Formula & Case & Functional & Remark & TS energy vs. gas-phase reactant [eV] \\
\hline
bond-breaking step HCOOH* → COOH* + H* on fluorine-precovered molybdenum (110), 10.7 F nm⁻² & 1.12 nm² cell & RPBE//rev-vdW-DF2 & the layer has a lower arrangement that the search missed; the barrier may be too high, as the path starts above the reactants' lowest state; the layer rearranges into a higher form than its reference, and a lower one may exist; any barrier to entering the layer is left out & 0.05 \\
reaction Ru(C6H6)(chd)* → Ru(cyclo[CCHCHCHCHCH])(chd)* + H* on Ru(0001) precovered with 3.8 NH per nm² & 1.59 nm² cell, chd: 1,3-cyclohexadiene & optB88-vdW//rev-vdW-DF2 & the same calculation in rev-vdW-DF2 missed its lab check on clean surfaces' barriers; any barrier to entering the layer is left out & -0.30 \\